Simulation summary

rev-vdW-DF2 predicts that SbSiSe (space group P4/nmm) has an atomic volume of 22.6 Å³/atom. WC predicts that CaGe2S3 (space group I4/mmm) (on the lattice of CaSn2S3) has a me* of 0.20 m₀. HSE06+D3 predicts that CH₇P₇O₄ (space group Pc) ((100) in-plane biaxial strain of +2%) has a me* of 2.43 m₀. PET-MAD-S 1.6+D3(BJ) (machine-learned potential) predicts that La2S2HF (space group P-6m2) has an atomic volume of 18.7 Å³/atom. DFT (r2SCAN) predicts that Mg₄STe₃ (space group P3m1) (remark: without LO-TO splitting) has a maximum zone-center phonon frequency (no LO-TO splitting) of 370 cm⁻¹. r2SCAN+D3(BJ) predicts that C7H4NiO2S7 (space group C2/c) (at 2 GPa) has a distance from H to its farthest first-shell neighbor of 1.090 Å and a ΔV/V0 of -9.981 %. SCAN+rVV10 gives Co₂AlSn (space group P4/mmm) (P4/mmm ordering, 67% unlike pairs) a theoretical bandgap energy of 0.00 eV. PBEsol+SOC predicts that NpSi₂ (space group C2/c) ((001) in-plane biaxial strain of +4.5%) has a total magnetic moment per atom of 0.00 μB/atom.